Computed values

| formula | space group | case | theory | remark | result |
|---|---|---|---|---|---|
| cubic BP | - | Cu at an interstitial site, q = +1, defect density 1×10²⁰ cm⁻³, without phonon-carrier scattering | r2SCAN + T-matrix and Boltzmann transport | this method missed its lab check on dopants that give free carriers | avg. phonon-defect relaxation rate 1/τ_def (f = 1.5 THz) 0.26 ns⁻¹; avg. phonon-defect relaxation rate 1/τ_def (f = 2 THz) 1.2 ns⁻¹; avg. phonon-defect relaxation rate 1/τ_def (f = 3 THz) 27 ns⁻¹; avg. phonon-defect relaxation rate 1/τ_def (f = 4 THz) 520 ns⁻¹; avg. phonon-defect relaxation rate 1/τ_def (f = 6 THz) 35 ns⁻¹; avg. phonon-defect relaxation rate 1/τ_def (f = 8 THz) 48 ns⁻¹ |
| 4H-SiC | - | Zn at an interstitial site, 4H, q = +2, without phonon-carrier scattering, n_def = 1×10²⁰ cm⁻³ | r2SCAN + T-matrix and Boltzmann transport | this method missed its lab check on dopants that give free carriers; the defect's scattering is probably a little low | avg. phonon-defect relaxation rate 1/τ_def (f = 2 THz) 0.59 ns⁻¹; avg. phonon-defect relaxation rate 1/τ_def (f = 3 THz) 4.5 ns⁻¹; avg. phonon-defect relaxation rate 1/τ_def (f = 4 THz) 34 ns⁻¹; avg. phonon-defect relaxation rate 1/τ_def (f = 6 THz) 270 ns⁻¹; avg. phonon-defect relaxation rate 1/τ_def (f = 8 THz) 92 ns⁻¹; avg. phonon-defect relaxation rate 1/τ_def (f = 12 THz) 130 ns⁻¹ |
| wurtzite GaN | #186 | Ga-site Ca, q = -1, defect density 1×10²⁰ cm⁻³, without phonon-carrier scattering | r2SCAN + T-matrix and Boltzmann transport | this method missed its lab check on dopants that give free carriers; the defect's scattering is probably a little low | avg. phonon-defect relaxation rate 1/τ_def (f = 1 THz) 0.17 ns⁻¹; avg. phonon-defect relaxation rate 1/τ_def (f = 1.5 THz) 0.87 ns⁻¹; avg. phonon-defect relaxation rate 1/τ_def (f = 2 THz) 3.0 ns⁻¹; avg. phonon-defect relaxation rate 1/τ_def (f = 3 THz) 24 ns⁻¹; avg. phonon-defect relaxation rate 1/τ_def (f = 4 THz) 79 ns⁻¹; avg. phonon-defect relaxation rate 1/τ_def (f = 6 THz) 20 ns⁻¹ |
| zinc-blende GeSi | F-43m | Pt on Si's site, ordered model, neutral, 1e20 defects/cm³ | r2SCAN + T-matrix and Boltzmann transport | this method missed its lab check; rough, as its electronic state depends on the k-points; the real, disordered material conducts heat much less well; rough, as an atom is too loosely held to be harmonic | avg. phonon-defect relaxation rate 1/τ_def (f = 0.5 THz) 400 ns⁻¹; avg. phonon-defect relaxation rate 1/τ_def (f = 1 THz) 35 ns⁻¹; avg. phonon-defect relaxation rate 1/τ_def (f = 1.5 THz) 43 ns⁻¹; avg. phonon-defect relaxation rate 1/τ_def (f = 2 THz) 260 ns⁻¹; avg. phonon-defect relaxation rate 1/τ_def (f = 3 THz) 100 ns⁻¹; avg. phonon-defect relaxation rate 1/τ_def (f = 4 THz) 98 ns⁻¹ |
| zinc-blende AlAs | F-43m | S on As's site, charge +1, no free-carrier scattering, 1e20 defects/cm³ | r2SCAN + T-matrix and Boltzmann transport | this method missed its lab check on dopants that give free carriers; the defect's scattering is probably a little low | avg. phonon-defect relaxation rate 1/τ_def (f = 0.5 THz) 0.0054 ns⁻¹; avg. phonon-defect relaxation rate 1/τ_def (f = 1 THz) 0.091 ns⁻¹; avg. phonon-defect relaxation rate 1/τ_def (f = 1.5 THz) 0.51 ns⁻¹; avg. phonon-defect relaxation rate 1/τ_def (f = 2 THz) 2.1 ns⁻¹; avg. phonon-defect relaxation rate 1/τ_def (f = 3 THz) 22 ns⁻¹; avg. phonon-defect relaxation rate 1/τ_def (f = 4 THz) 50 ns⁻¹ |
| monoclinic Ga₂O₃ | - | Li at an interstitial site, q = +1, defect density 1×10²⁰ cm⁻³, without phonon-carrier scattering | PBEsol (partly with r2SCAN force constants) + T-matrix and Boltzmann transport | the same calculation in r2SCAN missed its lab check on dopants that give free carriers; the defect's scattering is probably a little low | avg. phonon-defect relaxation rate 1/τ_def (f = 1.5 THz) 1.8 ns⁻¹; avg. phonon-defect relaxation rate 1/τ_def (f = 2 THz) 18 ns⁻¹; avg. phonon-defect relaxation rate 1/τ_def (f = 3 THz) 32 ns⁻¹; avg. phonon-defect relaxation rate 1/τ_def (f = 4 THz) 62 ns⁻¹; avg. phonon-defect relaxation rate 1/τ_def (f = 6 THz) 70 ns⁻¹ |
| cubic BAs | - | vacancy on the B sublattice, q = -3, defect density 1×10²⁰ cm⁻³, without phonon-carrier scattering | HSE06 (partly with r2SCAN force constants) + T-matrix and Boltzmann transport | the same calculation in r2SCAN missed its lab check on dopants that give free carriers; from a small supercell, whose images affect the defect strongly; a lower structure may have been missed; this charge state may not be the stable one | avg. phonon-defect relaxation rate 1/τ_def (f = 1.5 THz) 0.66 ns⁻¹; avg. phonon-defect relaxation rate 1/τ_def (f = 2 THz) 2.3 ns⁻¹; avg. phonon-defect relaxation rate 1/τ_def (f = 3 THz) 17 ns⁻¹; avg. phonon-defect relaxation rate 1/τ_def (f = 4 THz) 120 ns⁻¹; avg. phonon-defect relaxation rate 1/τ_def (f = 6 THz) 94 ns⁻¹; avg. phonon-defect relaxation rate 1/τ_def (f = 8 THz) 76 ns⁻¹ |
| zinc blende GaAs | - | Ga-site Zr, q = +1, defect density 1×10²⁰ cm⁻³, without phonon-carrier scattering | HSE06 (partly with r2SCAN force constants) + T-matrix and Boltzmann transport | the same calculation in r2SCAN missed its lab check on dopants that give free carriers; the defect's scattering is probably a little low; from a small supercell, whose images affect the defect strongly | avg. phonon-defect relaxation rate 1/τ_def (f = 0.5 THz) 0.088 ns⁻¹; avg. phonon-defect relaxation rate 1/τ_def (f = 1 THz) 1.9 ns⁻¹; avg. phonon-defect relaxation rate 1/τ_def (f = 1.5 THz) 19 ns⁻¹; avg. phonon-defect relaxation rate 1/τ_def (f = 2 THz) 120 ns⁻¹; avg. phonon-defect relaxation rate 1/τ_def (f = 3 THz) 46 ns⁻¹; avg. phonon-defect relaxation rate 1/τ_def (f = 4 THz) 6.2 ns⁻¹ |
| wurtzite AlN | #186 | vacancy on the Al sublattice, q = -3, defect density 1×10²⁰ cm⁻³, without phonon-carrier scattering | PBEsol (partly with r2SCAN force constants) + T-matrix and Boltzmann transport | the same calculation in r2SCAN missed its lab check on dopants that give free carriers; the defect's scattering is probably a little low; a lower structure may have been missed; this charge state may not be the stable one; rough, as a distortion around the defect is nearly unstable | avg. phonon-defect relaxation rate 1/τ_def (f = 2 THz) 3.1 ns⁻¹; avg. phonon-defect relaxation rate 1/τ_def (f = 3 THz) 30 ns⁻¹; avg. phonon-defect relaxation rate 1/τ_def (f = 4 THz) 27 ns⁻¹; avg. phonon-defect relaxation rate 1/τ_def (f = 6 THz) 190 ns⁻¹; avg. phonon-defect relaxation rate 1/τ_def (f = 8 THz) 180 ns⁻¹; avg. phonon-defect relaxation rate 1/τ_def (f = 12 THz) 140 ns⁻¹ |
| beta-Si₃N₄ | - | Si-site Mg, neutral defect with 2 unpaired electrons, concentration 1 × 10²⁰ cm⁻³ | HSE06 (partly with r2SCAN force constants) + T-matrix and Boltzmann transport | the same calculation in r2SCAN missed its lab check; leaves out scattering by the defect's spin or reorientation; this method makes the pure crystal's conductivity far too high; the force constants are rough | avg. phonon-defect relaxation rate 1/τ_def (f = 2 THz) 3.8 ns⁻¹; avg. phonon-defect relaxation rate 1/τ_def (f = 3 THz) 42 ns⁻¹; avg. phonon-defect relaxation rate 1/τ_def (f = 4 THz) 85 ns⁻¹; avg. phonon-defect relaxation rate 1/τ_def (f = 6 THz) 340 ns⁻¹; avg. phonon-defect relaxation rate 1/τ_def (f = 8 THz) 220 ns⁻¹; avg. phonon-defect relaxation rate 1/τ_def (f = 12 THz) 170 ns⁻¹ |
| rhombohedral ZnInGaO₄ | #160 | In-site As, ordered cell, neutral defect density 1e20 cm⁻³ | HSE06 (partly with r2SCAN force constants) + T-matrix and Boltzmann transport | the same calculation in r2SCAN missed its lab check; the real, disordered material conducts heat much less well | avg. phonon-defect relaxation rate 1/τ_def (f = 0.5 THz) 0.017 ns⁻¹; avg. phonon-defect relaxation rate 1/τ_def (f = 1 THz) 0.23 ns⁻¹; avg. phonon-defect relaxation rate 1/τ_def (f = 1.5 THz) 1.2 ns⁻¹; avg. phonon-defect relaxation rate 1/τ_def (f = 2 THz) 4.2 ns⁻¹; avg. phonon-defect relaxation rate 1/τ_def (f = 3 THz) 58 ns⁻¹; avg. phonon-defect relaxation rate 1/τ_def (f = 4 THz) 66 ns⁻¹ |
| cubic C | #227 | F on a lattice site, q = +1, defect density 1×10²⁰ cm⁻³, without phonon-carrier scattering | HSE06 (partly with r2SCAN force constants) + T-matrix and Boltzmann transport | the same calculation in r2SCAN missed its lab check on dopants that give free carriers; from a small supercell, whose images affect the defect strongly | avg. phonon-defect relaxation rate 1/τ_def (f = 4 THz) 0.82 ns⁻¹; avg. phonon-defect relaxation rate 1/τ_def (f = 6 THz) 7.6 ns⁻¹; avg. phonon-defect relaxation rate 1/τ_def (f = 8 THz) 230 ns⁻¹; avg. phonon-defect relaxation rate 1/τ_def (f = 12 THz) 100 ns⁻¹; avg. phonon-defect relaxation rate 1/τ_def (f = 16 THz) 110 ns⁻¹; avg. phonon-defect relaxation rate 1/τ_def (f = 24 THz) 110 ns⁻¹ |